Calculated properties

| crystal | case | theory | remark | segregation energy E$_{seg}$ (zero: solute substituting in bulk RhAl, negative: bound) [eV] |
|---|---|---|---|---|
| Cu substituting for Al at the Σ3 (112)[1$\bar{1}$0] symmetric tilt grain boundary in RhAl with the CsCl structure | solute on the Al site 1.3 Å away from the interface plane, boundary area of 0.87 nm² per solute atom | r2SCAN meta-GGA | not checked against measurements | -0.08 |